Co on Cu's site in chalcostibite CuSbS2 (Pnma) (in the growth that favours it most) was studied in r²SCAN+rVV10 with HSE06 band edges, where its charge-state +2 formation energy (E_F at the VB maximum) equals 0.02 eV, its charge-state +1 formation energy (E_F at the VB maximum) equals -0.19 eV, its charge-state 0 formation energy (E_F at the VB maximum) equals 0.81 eV, its charge-state -1 formation energy (E_F at the VB maximum) equals 2.37 eV and its charge-state -2 formation energy (E_F at the VB maximum) equals 3.95 eV.
A S monovacancy in Ti2Tb2O5S2 (I4/mmm) (in the growth that favours it most) was studied in r²SCAN with HSE06 band edges (remark: further charges may be stable), where its charge-state +2 formation energy (E_F at the VB maximum) equals -1.97 eV, its charge-state +1 formation energy (E_F at the VB maximum) equals -0.12 eV and its charge-state 0 formation energy (E_F at the VB maximum) equals 1.77 eV.